First-principles data

lanthanum manganese antimonide (LaMn4Sb12) (No. 204) by r2SCAN meta-GGA → enthalpy of formation -0.21 eV/atom